First-principles data

vdW-DF-cx run on Sc2HfInC [P4/mmm, No. 123] finished: enthalpy of formation = -0.71 eV per atom
r²SCAN run on K2NaAuF6 [Fm-3m, No. 225] (remark: doubtful: a missing or small moment may come from starting with too little spin, or none) finished: calculated band-gap energy = 0.00 eV
r²SCAN run on γ-molybdenum monocarbide [P-6m2, No. 187], +1% (0001) biaxial strain (remark: without LO-TO splitting) finished: ω_max(Γ) = 593 1/cm
SevenNet-l3i5+D3(BJ) (machine-learned potential) run on BeZnGe2As4 [I-4, No. 82] finished: bulk modulus K = 74 GPa
MACE-MPA-0 (machine-learned potential) run on Cs2Pb2STe2 [C2/m, No. 12] (remark: doubtful: it relaxed to a cell whose proportions differ from the given one's by over 8%) finished: volume per atom = 46.6 Å³ per atom
HSE run on TiPdSi [P-62m, No. 189] finished: DOS within ~0.2 eV of EF = 0.338 states/eV per atom
r²SCAN+SOC run on AgInSn [P2/m, No. 10] finished: volume per atom = 23.1 Å³ per atom
r²SCAN run on SiO2 [Cc] finished: low-frequency dielectric constant = 3.8 [observed: SiO2 (amorphous, vitreous silica): static permittivity = 3.8 (293 K)]
r²SCAN run on ZrMn2 [I4/mmm, No. 139], in the VMn2 lattice finished: lowest optical phonon frequency at Γ (imaginary shown as negative) = 209.5 1/cm
GGA-PBEsol run on HfOsCoGa [F-43m, No. 216], in the HfFeCoGa lattice finished: DOS within ~0.2 eV of EF = 0.202 states/eV per atom, mean carrier speed at the Fermi energy = 2.653 10⁵ m/s, highest spin moment of any atom = 0.000 μ_B
PBEsol+U run on LiY2O3H [Immm, No. 71] finished: electron effective mass = 0.50 m_0
GGA-PBEsol run on ScAl5N6 [P-4m2], -1.6% biaxial strain in the (110) plane finished: lowest optical phonon frequency at Γ (imaginary shown as negative) = 119.4 1/cm, direction-averaged lattice contribution to the thermal conductivity at 300 K = 105.0 W m⁻¹ K⁻¹, basal-plane (⊥ c) lattice thermal conductivity at T = 300 K = 134.8 W m⁻¹ K⁻¹, lattice thermal conductivity κL along c at 300 K = 45.32 W m⁻¹ K⁻¹, isotropic average of the lattice thermal conductivity tensor at 300 K in the absence of isotopic disorder = 105.1 W m⁻¹ K⁻¹
GGA-PBEsol run on Ti2Hf3WC3 [P3m1, No. 156] finished: C33 = 304.1 GPa, C44 = 42.43 GPa, Poisson's ratio (Voigt–Reuss–Hill average) = 0.290, longitudinal sound speed in the polycrystalline material = 4.912 km s⁻¹, S-wave velocity of the polycrystalline material = 2.673 km s⁻¹, elastic Debye temperature θD = 365.8 K
HSE run on CrAsSiO [P4/nmm] (remark: doubtful) finished: DOS within ~0.2 eV of EF = 0.118 states/eV per atom
r²SCAN run on Ca2RuN2 [I4/mmm, No. 139] finished: volumetric mass density = 4.351 g cm⁻³, average distance from each atom to its closest neighbor = 2.088 Å, a-axis length = 3.615 Å, lattice constant c = 12.22 Å, average of the 2 shortest interatomic distances from the Ru site = 1.828 Å
r²SCAN run on Al2InBNP3 [Cm, No. 8] finished: enthalpy of formation = -0.42 eV per atom
HSEsol run on CuGe2P3 [Cm] finished: volume per atom = 18.8 Å³ per atom
PET-OMat-S (machine-learned potential) run on AuGeP [P3m1] finished: C44 = 32.98 GPa, Poisson's ratio (Voigt–Reuss–Hill average) = 0.374, longitudinal sound speed in the polycrystalline material = 3.806 km s⁻¹, S-wave velocity of the polycrystalline material = 1.708 km s⁻¹, elastic Debye temperature θD = 219.1 K
GGA-PBEsol run on TaVGa2 [Pm, No. 6] finished: volume per atom = 15.1 Å³ per atom
r²SCAN run on InAl4As3Bi2 [Imm2, No. 44] finished: electron effective mass = 0.05 m_0
r²SCAN run on ordered MgTe0.25S0.5Se0.25 [Pmm2, No. 25] finished: low-frequency dielectric constant = 6.8
GGA-PBEsol run on HfIr2Ga [I4/mmm, No. 139] finished: lowest optical phonon frequency at Γ (imaginary shown as negative) = 125.0 1/cm
rev-vdW-DF2 run on MgCuAl [I4mm, No. 107] finished: calculated band-gap energy = 0.00 eV
rVV10 run on H4GeNCl3 [R3, No. 146], P = 0.5 GPa (remark: doubtful: it relaxed to a cell whose proportions differ from the given one's by over 8%) finished: calculated Eg^dir = 1.921 eV
GGA-PBEsol run on Sr2PtO4 [Cmmm, No. 65] finished: mh* (harmonic average over directions) = 1.407 m_0, VRH shear modulus G = 44.14 GPa, polycrystalline Young's modulus (Hill) = 115.2 GPa, Poisson's ratio (Voigt–Reuss–Hill average) = 0.304, longitudinal sound speed in the polycrystalline material = 5.034 km s⁻¹
HSE run on Rb2MnCl4Br2 [I4/mmm, No. 139], in the K2MnCl4Br2 lattice finished: average distance from each atom to its closest neighbor = 2.597 Å, average of the 12 shortest interatomic distances from the Rb site = 3.565 Å
r²SCAN run on Sr2Ga2Al2TeS7 [Cm], +2.4% uniaxial strain along [100], other dimensions held finished: average distance from each atom to its closest neighbor = 2.416 Å, minimum distance from S to its nearest neighbors = 2.267 Å
HSE06+D3(BJ) run on ordered Cd0.25Hg0.75O [Pm, No. 6] finished: calculated band-gap energy = 1.50 eV
PBEsol+DMFT run on full-Heusler MnCo2Sn, uniaxial strain ε = +3% along [110] finished: maximum long-time d-shell magnetic moment in the paramagnetic phase = 3.576 μ_B, maximum equal-time d-shell moment = 3.722 μ_B
SevenNet-0 (machine-learned potential) run on CrGaNb2O8 [C2/m] finished: bulk modulus K = 81 GPa
SevenNet-0+D3(BJ) (machine-learned potential) run on Cs2Cd2SSe2 [C2/m, No. 12], -2% (100) biaxial strain finished: strain energy per atom = 2.870 meV atom⁻¹, average of the two in-plane principal stresses (tension taken as positive) = -0.689 GPa
DFT-LDA run on RbNa2SbO4 [I-42m] finished: enthalpy of formation = -1.85 eV per atom